Computed values

Compound	Case	Method	Remark	Mean bond distance of Cl with cation coordination number 1 at the P⁺ face [angstrom]	Average Bader charge of Cl with 1 cation neighbour(s) at the positive polar face [e]
a free-standing (111) film of 5 cation layers cut from polar orthorhombic (Pca21) ZrO2	polar axis c, with 1 HCl taken up on each face per 46 Å² cell	r2SCAN+rVV10	not checked against measurements; it may have no barrier to the lower form; only metastable	2.49	-0.69